| crystal | symmetry | case | lab value | theory | result |
|---|---|---|---|---|---|
| CaNi6Si4 | P-6m2, no. 187 | - | - | anisotropic Eliashberg theory in r2SCAN | superconducting transition temperature from anisotropic Eliashberg theory in r2SCAN, including any correction for spin-orbit coupling 0.0 K |
| HoSe2 | P4/nmm, no. 129 | - | - | r2SCAN+rVV10 | density 8.05 g/cm³; formation energy ΔEcp relative to the most competing phases 29 meV/atom; electronic density of states at the Fermi level N(EF) 0.13 per eV per atom |
| MgZnPN3 | Cc, no. 9 | - | - | r2SCAN+rVV10 | orientation-averaged dn/dp -1.72 10⁻³ per GPa; max. stress optical coefficient (SOC) 4.60 per TPa; max. AOFM for longitudinal acoustic waves 1.12 10⁻¹⁵ s³/kg; largest Brillouin scattering figure of merit n⁷p²/ρv 7.7 10⁻⁹ m² s/kg |
| FeB-type hafnium monoboride | - | - | density = 12.19 g/cm³ (orthorhombic) | DFT (PBEsol) | density 12.39 g/cm³; formation energy ΔEcp relative to the most competing phases 33 meV/atom; electronic density of states at the Fermi level N(EF) 0.42 per eV per atom |
| O3-NaTiO2 | - | - | - | r2SCAN+U | density 3.87 g/cm³; formation energy ΔEcp relative to the most competing phases -25 meV/atom |
| TmCuMo2O8 | C2/c, no. 15 | - | - | r2SCAN meta-GGA | incompressibility 139 GPa |
| K4Hf5O12 | P-3m1, no. 164 | temperature: 300, mass of: K, mass: 156.4 | - | Boltzmann equation in the hybrid HSE06, with K's mass set to 156.4 | coherence fraction κC/κL at 300 K (HSE06 phonon BTE, one element's mass changed) 13.50 %; HSE06-BTE ratio of four-phonon to total scattering for heat-conducting modes at T = 300 K, with the mass of one atomic species altered 9.9 %; 50% heat accumulation mean free path Λ50 at 300 K from the Boltzmann transport equation (HSE06, mass substitution on one element) 29.8 nm; lattice thermal conductivity along the a axis at 300 K from the Boltzmann transport equation using HSE06, with the mass of one element altered 3.97 W/m-K; κL along b at 300 K (BTE, HSE06, one element's mass modified) 3.97 W/m-K; c-axis κL at 300 K (HSE06, phonon BTE, one element's mass modified) 2.73 W/m-K |
| Na3BaGe3 | C2/m, no. 12 | spin-orbit: if heavy | - | anisotropic Eliashberg theory in r2SCAN | superconducting transition temperature from anisotropic Eliashberg theory in r2SCAN, including any correction for spin-orbit coupling 0.0 K |